Formula & Space group & Theory & Electronic density of states near the Fermi level (within about 0.4 eV) [states/eV per atom] \\
\hline
Cu1 Pd2 Sn1 & P4/mmm & HSE06 hybrid DFT & 0.394 \\